single Rh adatom at an A-type step on Rh(111) with 50% Si in the edge row, at every other site / transition-state theory on r²SCAN+rVV10 with PBEsol's prefactor (remark: this method missed its lab check on barriers; the adatom is metastable, as it's lower once it enters or rearranges the surface; the slab's magnetism may be an artefact; the added element's arrangement is assumed; the prefactor is assumed, and may be tenfold off; only a scale, as the barrier is under 3 kT) / push-out rate per path for descending the step at 25 °C 1.5e+11 s⁻¹ / push-out rate per path for descending the step at 100 °C 2.5e+11 s⁻¹ / push-out rate per path for descending the step at 250 °C 4.6e+11 s⁻¹ / push-out rate per path for descending the step at 400 °C 6.5e+11 s⁻¹
a single Cu adatom at a B step (with a triangular microfacet), with Co in every second site of its edge, of Cu(111) / transition-state theory on RPBE with PBEsol's prefactor (remark: the same calculation in r2SCAN+rVV10 missed its lab check on barriers; the added element's arrangement is assumed; the prefactor is assumed, and may be tenfold off) / push-out rate per path for descending the step at 25 °C 7.3e+09 s⁻¹ / push-out rate per path for descending the step at 100 °C 2.3e+10 s⁻¹ / push-out rate per path for descending the step at 250 °C 8.3e+10 s⁻¹
a single Rh adatom at an A step (with a square microfacet) of Ir(111) / transition-state theory on RPBE with r²SCAN+rVV10's prefactor (remark: the same calculation in r2SCAN+rVV10 missed its lab check on barriers; the prefactor is assumed, and may be tenfold off) / push-out rate per path for descending the step at 25 °C 0.12 s⁻¹ / push-out rate per path for descending the step at 100 °C 59 s⁻¹ / push-out rate per path for descending the step at 250 °C 67000 s⁻¹ / push-out rate per path for descending the step at 400 °C 3.3e+06 s⁻¹